CoYC2(010) (No. 38), 4.5 Å film / revPBE (remark: doubtful: it includes the strain energy of another functional's geometry) / surface energy: 2.1 J m⁻²
TiGeSi(001) (No. 15), 8.6 Å film / PET-MAD-S 1.6 (machine-learned potential) / surface energy: 1.7 J m⁻²
ordered PbSe0.5Te0.5(11-20) (No. 166), 8.9 Å film / CHGNet 0.3.0 (machine-learned potential) / surface energy: 0.2 J m⁻²
Ni2Ir3(100) (No. 12), 11.3 Å film / LDA (remark: doubtful: it includes the strain energy of another functional's geometry) / surface energy: 3.6 J m⁻²
TiO2(001) (No. 62), 4.5 Å film / PBEsol / surface energy: 0.8 J m⁻²; vs expt.: TiO2 (rutile, P42/mnm): mean surface energy 2.2 J/m² (surface enthalpy)
NiAl5 (Cmmm), (100) surface, 7.8 Å film / revPBE (remark: doubtful: it includes the strain energy of another functional's geometry) / surface energy: 1.0 J m⁻²
B1 RbCl(001), 13.1 Å film / PET-OMat-S+D3(BJ) (machine-learned potential) / surface energy: 0.2 J m⁻²
CoAs2(010) (No. 14), 11.6 Å film / PET-OMat-S (machine-learned potential) / surface energy: 1.1 J m⁻²
Pb3S2Se(11-20) (No. 164), 8.4 Å film / LAK (remark: doubtful: it includes the strain energy of another functional's geometry) / surface energy: 0.2 J m⁻²
CaF2 (Fm-3m), (111) surface, 6.2 Å film / r2SCAN (remark: doubtful: it includes the strain energy of another functional's geometry) / surface energy: 0.5 J m⁻²; vs expt.: surface energy 0.45 J/m² ((111) face, 298 K)
NiZrHfP(010) (No. 11), 5.4 Å film / PBE / surface energy: 2.1 J m⁻²
ZnBaAsF(100) (No. 129), 4.2 Å film / LDA (remark: doubtful: it includes the strain energy of another functional's geometry) / surface energy: 0.7 J m⁻²
PtTaSi2(100) (No. 31), 3.5 Å film / PBEsol / surface energy: 1.8 J m⁻²
AgP2(001) (No. 14), 18.1 Å film / PBE / surface energy: 0.9 J m⁻²
Y2ScGaN4 (R3m), (11-20) surface, 6.6 Å film / PET-MAD-S 1.6 (machine-learned potential) / surface energy: 1.9 J m⁻²
ordered MgS0.5Se0.5(11-20) (No. 156), 4.1 Å film / PBE / surface energy: 0.4 J m⁻²
InGa4Sb5 (R3m), (11-20) surface, 6.6 Å film / RPBE (remark: doubtful: it includes the strain energy of another functional's geometry) / surface energy: 0.3 J m⁻²
AlTlSSe(11-20) (No. 160), 5.5 Å film / PBEsol / surface energy: 0.3 J m⁻²
Ge2SiC(11-20) (No. 156), 8.8 Å film / r2SCAN+rVV10 (remark: doubtful: it includes the strain energy of another functional's geometry) / surface energy: 0.9 J m⁻²
2H-Ag(0001), 12.0 Å film / WC (remark: doubtful: it includes the strain energy of another functional's geometry) / surface energy: 1.0 J m⁻²; vs expt.: Ag (Fm-3m): mean surface energy 1.14 J/m² (crystal-vapor)
KLaHf2O6 (I-42m), (100) surface, 8.5 Å film / PBEsol / surface energy: 1.2 J m⁻²
Si2P2S(010) (No. 36), 12.5 Å film / PBEsol / surface energy: 0.7 J m⁻²
NbP(110) (No. 109), 4.7 Å film / PBE / surface energy: 2.0 J m⁻²
β-Sn(001), 11.3 Å film / SevenNet-l3i5 (machine-learned potential) / surface energy: 0.2 J m⁻²; vs expt.: Sn (I41/amd): mean surface energy 0.673 J/m² (at melting point, in vacuum, zero creep)
CaC2-II(010), 4.1 Å film / r2SCAN / surface energy: 0.9 J m⁻²
MoTiN2(11-20) (No. 187), 5.7 Å film / PBE / surface energy: 2.6 J m⁻²
AuIn (P4/mmm), (110) surface, 8.0 Å film / PBE / surface energy: 0.3 J m⁻²
IrWO4(100) (No. 65), 6.5 Å film / PET-OMat-S (machine-learned potential) / surface energy: 1.5 J m⁻²
ordered InP0.5Sb0.5(11-20) (No. 156), 4.4 Å film / revPBE+D3(BJ) (remark: doubtful: it includes the strain energy of another functional's geometry) / surface energy: 0.6 J m⁻²
WC-type NbN(11-20), 7.3 Å film / LDA / surface energy: 3.4 J m⁻²
TiWO4(100) (No. 119), 5.9 Å film / LDA (remark: doubtful: it includes the strain energy of another functional's geometry) / surface energy: 1.8 J m⁻²
CaAl2Si2-type Cd2BaAs2(10-11), 10.6 Å film / PBE / surface energy: 0.3 J m⁻²